| compound | case | method | remark | change in ionisation energy from the bare film (from the bulk band edge, mean of both faces) [eV] |
|---|---|---|---|---|
| a free-standing (010) film of 2 cation layers cut from polar orthorhombic (Pca21) ZrO2 | polar axis c, with 2 × (O replaced by 2 F) on each face per 27 Å² cell | one-shot HSE06 on r2SCAN+rVV10 orbitals and geometries | not checked against measurements; the bare film is only metastable; it may have no barrier to the lower form; only metastable | 2.72 |
| Pca2_1 HfO2 (011) slab in vacuum (8 cation layers) | polar axis along c, 2 H2O adsorbed on each surface and 1 H⁺ transferred from the positive to the negative surface per 37 Å² cell | r2SCAN+rVV10 | not checked against measurements; the bare film is only metastable; sensitive to the arrangement of H | 0.41 |
| Pca2_1 Hf0.5Zr0.5O2 (010) slab in vacuum (6 cation layers) | [001] polar axis, Hf and Zr on alternating atomic planes, H2O adsorbed on both surfaces at 2 per 27 Å² each | one-shot HSE06 on r2SCAN+rVV10 orbitals and geometries | not checked against measurements; the bare film is only metastable; sensitive to the arrangement of H | -0.51 |
| (001) slab in vacuum with 6 cation layers cleaved from bulk θ-Al2O3 (space group C2/m) | 11.8 × 2.9 × 5.6 Å cell setting, 2×1 lateral supercell, uptake of 2 H2O per 34 Å² of each surface | r2SCAN+rVV10 | not checked against measurements; sensitive to the arrangement of H | -3.19 |
| unsupported (10-10) film of hexagonal (P-3m1) La2O3, 4 cation layers thick | 3.9 × 3.9 × 6.1 Å cell setting, 2×1 lateral supercell, uptake of 5 H2O per 48 Å² of each surface | r2SCAN+rVV10 | not checked against measurements; the bare film is only metastable; sensitive to the arrangement of H | -0.04 |
| Pbcn TiO2 (001) slab model (α-PbO2 prototype, 6 cation layers, no substrate) | 4.5 × 5.5 × 4.9 Å cell setting, 2×1 lateral supercell, uptake of 3 H2O per 50 Å² of each surface | one-shot HSE06 on r2SCAN+rVV10 orbitals and geometries | not checked against measurements; sensitive to the arrangement of H | -0.85 |
| a free-standing (100) film of 8 cation layers cut from rock salt (Fm-3m) ZnO | 2×2 cell, with 2 H2O taken up on each face per 36 Å² cell | one-shot HSE06 on r2SCAN+rVV10 orbitals and geometries | not checked against measurements; sensitive to the arrangement of H | -0.15 |